DFT results

[transition-state theory on ωB97M-V//r2SCAN+rVV10] dried amorphous SiO2, with strained, exposed Si and 1.4 free OH per nm², aniline adsorbed, 1.45 nm² cell, gas at 10 Pa (remark: not checked against measurements; one patch of a glass that a learned potential made; the slab has a lower form): log10 of the equilibrium fractional coverage by the intact molecule, ignoring reactions (250 °C) = 0.0